Simulation summary

formula, system, functional, remark, result
CH3CH(C)NCHCNC(CH)CH2 adsorbed on Ni(111), -, r2SCAN+rVV10//rev-vdW-DF2, the same calculation in rev-vdW-DF2 missed its lab check, "E_form (ref. CH₄(g), NH₃(g), H₂(g)) 11.14 eV"
a bilayer of α-In2Se3 (fourfold side down) on α-In2Se3 (fourfold side up) in AcBbA BcCaB stacking, "sites lettered from the bottom, anions in capitals, in an applied vertical field D/ε0, positive upward, atoms held fixed, steps are vacuum above minus below, without the applied field's own drop", LDA, not checked against measurements, step in electrostatic potential at an applied E-field of 2 V nm⁻¹ 3400.0 mV
vitreous TiO₂, "reaction Ti-O + HF → Ti-F + H-O of one molecule with one Ti-O bond, single reaction site picked for a low TS: breaking bond 1.88 Å, first shell of attacked Ti 6 O, first shell of leaving O 3 Ti, angles to the bond at leaving atom 94° and 131°", r2SCAN+rVV10, this method missed its lab check on reaction energies; a learned potential made the glass; other bonds change too; the search is unsure in glasses with a metal; the attacked bond doesn't fully break, reaction Gibbs energy at 25 °C and 1 bar partial pressure of each gas 0.03 eV; reaction Gibbs energy at 400 °C and 1 bar partial pressure of each gas 0.60 eV; reaction Gibbs energy at 900 °C and 1 bar partial pressure of each gas 1.34 eV
bare Mo(110), "MoCl5 adsorbed on a full inhibitor layer of HCOOH (bound by HCOOH → CHO2* + ½ H2; 7.2 per nm²), less one molecule per cell,, 1.54 nm² cell", transition-state theory on rev-vdW-DF2//r2SCAN+rVV10, not checked against measurements; with estimated vibrations, "E_a(molecular desorption, 400 °C) in the Arrhenius rate law 1.96 eV; lg(k_des/s⁻¹), molecular desorption, T = 250 °C -0.8; lg(k_des/s⁻¹), molecular desorption, T = 400 °C 3.4; lg(k_des/s⁻¹), molecular desorption, T = 550 °C 6.1"